Simulation summary

DD-r2SCANH with spin-orbit coupling predicts that proustite (Ag3AsS3) has an Eg^dir − Eg (DD-r2SCANH) of 0.59 eV.
DD-r2SCANH with spin-orbit coupling gives stillwellite-type BaBPO5 an Eg^dir − Eg (DD-r2SCANH) of 0.00 eV.
DD-r2SCANH gives 2H-SiC (space group P63mc) an Eg^dir − Eg (DD-r2SCANH) of 1.92 eV.
DD-r2SCANH with spin-orbit coupling predicts that Sn2LiF9 (space group P-3c1) has an Eg^dir − Eg (DD-r2SCANH) of 0.00 eV.
DD-r2SCANH with spin-orbit coupling predicts that SnIn2MgN4 (space group Pmn21) has an Eg^dir − Eg (DD-r2SCANH) of 0.00 eV.
DD-r2SCANH with spin-orbit coupling gives Zn2Mg9As4Te5 (space group R-3m) an Eg^dir − Eg (DD-r2SCANH) of 0.50 eV.
DD-r2SCANH with spin-orbit coupling gives GaNaO2 (space group R-3m) an Eg^dir − Eg (DD-r2SCANH) of 0.21 eV.
DD-r2SCANH with spin-orbit coupling gives CuC2N3 (space group Cmcm) an Eg^dir − Eg (DD-r2SCANH) of 0.16 eV.
DD-r2SCANH with spin-orbit coupling predicts that SrPb2TeSe2 (space group P-3m1) has an Eg^dir − Eg (DD-r2SCANH) of 0.00 eV.
DD-r2SCANH with spin-orbit coupling gives ZnYKTe3 (space group Cmcm) an Eg^dir − Eg (DD-r2SCANH) of 0.06 eV.
DD-r2SCANH gives rhombohedral Ca3SiO5 an Eg^dir − Eg (DD-r2SCANH) of 0.00 eV.
DD-r2SCANH with spin-orbit coupling gives Al2Ca2SrN4 (space group Cc) an Eg^dir − Eg (DD-r2SCANH) of 0.00 eV.
DD-r2SCANH with spin-orbit coupling gives perovskite GaYO3 (space group Pnma) an Eg^dir − Eg (DD-r2SCANH) of 0.00 eV.
DD-r2SCANH with spin-orbit coupling gives Ga2BeSe4 (space group I-4) an Eg^dir − Eg (DD-r2SCANH) of 0.00 eV.
DD-r2SCANH with spin-orbit coupling predicts that TiPbI6 (space group P-3m1) has an Eg^dir − Eg (DD-r2SCANH) of 0.02 eV.
DD-r2SCANH with spin-orbit coupling predicts that WN18 (space group P-3) has an Eg^dir − Eg (DD-r2SCANH) of 0.01 eV.
DD-r2SCANH with spin-orbit coupling gives Zn14Mg9Cu2Te24 (space group Pm) an Eg^dir − Eg (DD-r2SCANH) of 0.00 eV.
DD-r2SCANH with spin-orbit coupling predicts that ZnCd5O6 (space group C2/m) has an Eg^dir − Eg (DD-r2SCANH) of 0.03 eV.
DD-r2SCANH with spin-orbit coupling predicts that Zn2KH5 (space group Pnma) has an Eg^dir − Eg (DD-r2SCANH) of 0.00 eV.
DD-r2SCANH with spin-orbit coupling gives zincite (ZnO) an Eg^dir − Eg (DD-r2SCANH) of 0.00 eV.
DD-r2SCANH with spin-orbit coupling gives MoTe2O7 (space group Pmn21) an Eg^dir − Eg (DD-r2SCANH) of 0.17 eV.
DD-r2SCANH with spin-orbit coupling predicts that V2U2O11 (space group P21/c) has an Eg^dir − Eg (DD-r2SCANH) of 0.07 eV.
DD-r2SCANH with spin-orbit coupling predicts that Ag3VSe4 (space group P-43m) has an Eg^dir − Eg (DD-r2SCANH) of 0.26 eV.
DD-r2SCANH with spin-orbit coupling gives Nb4O11 (space group P1) an Eg^dir − Eg (DD-r2SCANH) of 0.16 eV.
DD-r2SCANH with spin-orbit coupling predicts that K2NiF4-type TiSr2O4 has an Eg^dir − Eg (DD-r2SCANH) of 0.16 eV.
DD-r2SCANH with spin-orbit coupling predicts that ordered Sc0.25Ga0.75N (space group Cm) has an Eg^dir − Eg (DD-r2SCANH) of 0.05 eV.
DD-r2SCANH with spin-orbit coupling gives LaCa3H9 (space group P-3m1) an Eg^dir − Eg (DD-r2SCANH) of 0.16 eV.
DD-r2SCANH with spin-orbit coupling gives SnZrCs2Te4 (space group P2/c) an Eg^dir − Eg (DD-r2SCANH) of 0.04 eV.
DD-r2SCANH with spin-orbit coupling predicts that AlLaSrO4 (space group Cmcm) has an Eg^dir − Eg (DD-r2SCANH) of 0.00 eV.
DD-r2SCANH with spin-orbit coupling predicts that BeZnTe2 (space group I-42d) has an Eg^dir − Eg (DD-r2SCANH) of 0.08 eV.
DD-r2SCANH with spin-orbit coupling gives Ta2Sn3Zn2O13 (space group P-1) an Eg^dir − Eg (DD-r2SCANH) of 0.01 eV.
DD-r2SCANH gives AlBeNd3S7 (space group P63) (remark: 4f levels left out) an Eg^dir − Eg (DD-r2SCANH) of 0.21 eV.